the reaction Ru(CH3)Cp(CO)2(g) + 6 (CH3)2NNH2(g) → Ru(s) + 6 CH3NCH2(g) + 6 HCN(g) + 2 CO(g) + 10 H2(g) by ωB97M-V with measured sublimation enthalpies (remark: this method missed its lab check) → reaction enthalpy at 298 K 8.62 eV
reaction Mo(PhEt)2(g) + 32/3 O3(g) → Mo(s) + 16 CO2(g) + 10 H2(g), PhEt: ethylbenzene by CCSD(T) with measured sublimation enthalpies → reaction enthalpy at 298 K -83.45 eV
reaction Rh(EtCp)(CO)2(g) + 37/2 O3(g) → Rh(s) + 7 CO2(g) + 2 CO(g) + 37/2 O2(g) + 9/2 H2O(g) by ωB97M(2) with measured sublimation enthalpies (remark: the same calculation in ωB97M-V missed its lab check) → reaction enthalpy at 298 K -73.12 eV
reaction Ir(acac)(CO)2(g) + 3 H2O(g) → Ir(s) + 7 CO(g) + 13/2 H2(g), acac: acetylacetonate by ωB97M(2) with measured sublimation enthalpies (remark: the same calculation in ωB97M-V missed its lab check) → reaction enthalpy at 298 K 7.07 eV
reaction 13/3 Al(CH3)3(g) + TiI4(g) + 13/2 H2(g) → Al3Ti(s) + 4/3 AlI3(g) + 13 CH4(g) by ωB97M-V with measured sublimation enthalpies and rev-vdW-DF2's formation energy of the solid (remark: this method missed its lab check) → reaction enthalpy at 298 K -9.41 eV
the reaction Ta(N(CH3)2)5(g) + 3/2 [Al(N(CH3)2)3]2(g) → Al3Ta(s) + 9/2 HN(CH3)2(g) + 19/2 CH3NCH2(g) + 5/2 H2(g) by ωB97M(2) with measured sublimation enthalpies and rev-vdW-DF2's formation energy of the solid (remark: the same calculation in ωB97M-V missed its lab check) → reaction enthalpy at 298 K 16.34 eV
reaction WCl5(g) + 9/2 SiH2I2(g) → WSi2(s) + 5/2 SiCl2(g) + 9 HI(g) by ωB97M(2) with measured sublimation enthalpies and rev-vdW-DF2's formation energy of the solid (remark: the same calculation in ωB97M-V missed its lab check) → reaction enthalpy at 298 K 4.70 eV
reaction Ta(CH3)3Cl2(g) + Si2Cl6(g) + 11/2 H2(g) → TaSi2(s) + 3 CH4(g) + 8 HCl(g) by ωB97M(2) with measured sublimation enthalpies and rev-vdW-DF2's formation energy of the solid (remark: the same calculation in ωB97M-V missed its lab check) → reaction enthalpy at 298 K 1.99 eV
reaction NiCp(NO)(g) + 2 SiH3N(CH3)2(g) → NiSi2(s) + CpH(g) + 2 CH3NCH2(g) + 7/2 H2(g) + NO(g) by ωB97M-V with measured sublimation enthalpies and rev-vdW-DF2's formation energy of the solid (remark: this method missed its lab check) → reaction enthalpy at 298 K 0.93 eV
reaction TiCpCl3(g) + 3 Al(CH3)3(g) + 9/2 H2(g) → TiAl(s) + AlCp(g) + AlCl3(g) + 9 CH4(g) by CCSD(T) with measured sublimation enthalpies and rev-vdW-DF2's formation energy of the solid → reaction enthalpy at 298 K -3.90 eV
the reaction Cu(P(CH3)3)(acac)(g) + 9/2 [AlH(CH3)2]2(g) → CuAl2(s) + AlH2(acac)(g) + 6 Al(CH3)3(g) + P(CH3)3(g) + 7/2 H2(g), acac: acetylacetonate by ωB97M(2) with measured sublimation enthalpies and rev-vdW-DF2's formation energy of the solid (remark: the same calculation in ωB97M-V missed its lab check) → reaction enthalpy at 298 K 1.23 eV
the reaction Ni(iPr-dad)2(g) + SiH3CH3(g) → NiSi(s) + 11/3 CH3CCH(g) + 2 CH3CN(g) + 2 HCN(g) + 23/3 H2(g), iPr-dad: 1,4-diisopropyl-1,4-diazabutadiene by ωB97M-V with measured sublimation enthalpies and rev-vdW-DF2's formation energy of the solid (remark: this method missed its lab check) → reaction enthalpy at 298 K 11.01 eV
reaction Ni(acac)2(g) + 2 Al(CH3)3(g) → Ni(s) + 2 Al(acac)(CH3)2(g) + C2H2(g) + 2 H2(g), acac: acetylacetonate by ωB97M(2) with measured sublimation enthalpies (remark: the same calculation in ωB97M-V missed its lab check) → reaction enthalpy at 298 K -1.27 eV
reaction 2 NiCp2(g) + SiH4(g) → Ni2Si(s) + 4 CpH(g) by ωB97M(2) with measured sublimation enthalpies and rev-vdW-DF2's formation energy of the solid (remark: the same calculation in ωB97M-V missed its lab check) → reaction enthalpy at 298 K -1.46 eV
the reaction 2 Ru(acac)2(CO)2(g) + 8 H2(g) + 3 SiH4(g) → Ru2Si3(s) + 10 C2H4(g) + 4 CO(g) + 8 H2O(g), acac: acetylacetonate by ωB97M-V with measured sublimation enthalpies and rev-vdW-DF2's formation energy of the solid (remark: this method missed its lab check) → reaction enthalpy at 298 K -0.58 eV
reaction 3 Rh(acac)3(g) + 4/3 Si3H8(g) → Rh3Si4(s) + 9 CH3CCH(g) + 63/8 CH2CO(g) + 9/4 CO2(g) + 16/3 H2(g) + 45/8 H2O(g), acac: acetylacetonate by ωB97M(2) with measured sublimation enthalpies and rev-vdW-DF2's formation energy of the solid (remark: the same calculation in ωB97M-V missed its lab check) → reaction enthalpy at 298 K 18.49 eV